Crystal	Space group	System	Functional	Remark	Result
CeTeCl(100) surface	Pnma, No. 62	Te termination above Cl	r2SCAN+rVV10	-	outer atoms move out from slab middle (Te) -0.07 Å
MnCoP	Pnma, No. 62	vanadium dissolved at low concentration	DFT (r2SCAN)	it replaces Mn	heat of solution at saturation 0.22 eV; change of volume 0.8 Å³ per solute atom; solute moment 0.3 μB
β-Ga2O3	C2/m, No. 12	germanium-fluorine pair (Ge_Ga–F_O)	DFT (r2SCAN)	-	transition level above valence band (+2/0) 2.76 eV
ordered In0.75Ga0.25Sb(100) surface	P-43m, No. 215	half a plane of In termination above 2 Sb	r2SCAN+rVV10	-	surface energy 0.71 J/m2
MgGeF4	C2, No. 5	-	r2SCAN+rVV10	-	exfoliation energy 20.3 meV/Å²; exfoliation energy 44 meV/atom; layer ionisation energy 7.35 eV; layer electron affinity 1.42 eV; layer thickness between outermost nuclei 4.81 Å
Cu2CdSnSe2S2	C2, No. 5	cadmium vacancy	r2SCAN with HSE06 band edges	-	transition level above valence band (0/-1) 0.12 eV; transition level below conduction band (0/-1) 0.74 eV; transition level above valence band (-1/-2) 0.18 eV; transition level below conduction band (-1/-2) 0.68 eV
Rb2ThF6	P-62m	Pr on Th's site	hybrid DFT (HSE06)	further charges may be stable; 4f levels left out	transition level above valence band (0/-1) 1.43 eV; transition level below conduction band (0/-1) 7.29 eV
Ga4TiO8(20-1) surface	C2/m, No. 12	O termination above Ga, from the bulk band edges	hybrid DFT (HSE06)	-	ionization energy 9.89 eV
CuInSeS	Cc, No. 9	indium-on-copper antisite, in the growth that favours it most	r2SCAN with HSE06 band edges	-	formation energy with Fermi level at valence band top (charge +2) -0.52 eV; formation energy with Fermi level at valence band top (charge +1) 0.44 eV; formation energy with Fermi level at valence band top (charge 0) 1.44 eV
ordered BaSe0.25S0.75	Cmmm, No. 65	sulfur self-interstitial	r2SCAN+rVV10 with HSE06 band edges	-	transition level above valence band (+2/+1) 0.35 eV; transition level below conduction band (+2/+1) 2.64 eV; transition level above valence band (+1/0) 0.76 eV; transition level below conduction band (+1/0) 2.23 eV; transition level above valence band (0/-2) 2.49 eV; transition level below conduction band (0/-2) 0.50 eV
CaGa2O4	P21/c	(100) surface, ending in half a plane of Ca over O	DFT (r2SCAN)	-	outer atoms move out from slab middle (Ca) -0.55 Å
AgPdF5(001) surface	Immm, No. 71	F termination above AgPdF3	DFT (r2SCAN)	-	surface energy 0.41 J/m2